Calculated properties

Calculations on random substitution of tantalum by indium in tantalum metal (Ta) in Im3̄m, cubic (12.0 defects per 100 lattice sites) with DFT-PBEsol yield a closest In···In contact of 2.89 angstrom, a minimum interatomic distance r_min for In-Ta pairs of 2.80 angstrom and a closest Ta···Ta contact of 2.68 angstrom.